When AlH2(dmap) adsorbed on Al-terminated NiAl(100) (dmap: 1-dimethylamino-2-propoxide) is calculated with rev-vdW-DF2, the shortest bond from adsorbate Al to surface Al is 2.51 Å, the shortest bond from adsorbate Al to surface Ni is 2.91 Å, the shortest bond from adsorbate O to surface Al is 1.87 Å, the shortest bond from adsorbate H to surface Al is 1.69 Å, the longest C-C bond length within the adsorbate is 1.53 Å and the Al-O bond length within the adsorbate is 1.90 Å.
When AlH(N(CH3)3) adsorbed on Al-terminated Ni2Al3(10-11) is calculated with rev-vdW-DF2, the shortest bond from adsorbate Al to surface Al is 2.61 Å, the shortest bond from adsorbate H to surface Al is 1.77 Å, the Al-N bond length within the adsorbate is 2.09 Å, the C-N bond length within the adsorbate is 1.48 Å and the Al-H bond length within the adsorbate is 1.74 Å.
We ran rev-vdW-DF2 on Al(CH3CH(CH2)CH3)2Cl/Al-terminated D0₂₃-ZrAl3(110) (remark: some starts fell apart, so it may be short-lived) and found that its shortest bond from adsorbate Al to surface Al is 2.69 Å, its shortest bond from adsorbate Al to surface Zr is 2.97 Å, its shortest bond from adsorbate C to surface Al is 2.25 Å, its shortest bond from adsorbate Cl to surface Al is 2.37 Å, its longest Al-C bond length within the adsorbate is 2.23 Å and its longest C-C bond length within the adsorbate is 1.55 Å.
When atomic Al adsorbed on Al/Co-terminated CoAl(110) precovered with 14.3 Al per nm² (0.91 nm² surface supercell) is calculated with rev-vdW-DF2, the shortest bond from adsorbate Al to surface Al is 2.68 Å.
We ran rev-vdW-DF2 on Al(N(CH3)2)3 adsorbed on Al-terminated θ-CuAl2(001) precovered with 2.2 acac per nm² (1.83 nm² cell, acac: acetylacetonate) (remark: the surface itself rearranges; the layer rearranges into a higher form than its reference, and a lower one may exist; the layer has a lower arrangement that the search missed) and found that its shortest bond from adsorbate Al to surface Al is 2.61 Å, its shortest bond from adsorbate N to surface Al is 2.03 Å, its longest Al-N bond length within the adsorbate is 1.96 Å and its longest C-N bond length within the adsorbate is 1.48 Å.